| Crystal | System | Functional | Leaving O atom charge (IAO) [e] |
|---|---|---|---|
| transition structure of the aqueous acid hydrolysis (H3O⁺) of W-O in the WO2(OH)-OWO2OH model cluster of WO3 | 3 further explicit waters, etchant at 1 mol/L, hydrolysis; at this point: W-O breaks | ωB97M-V/SMD//B3LYP-D4 | -0.68 |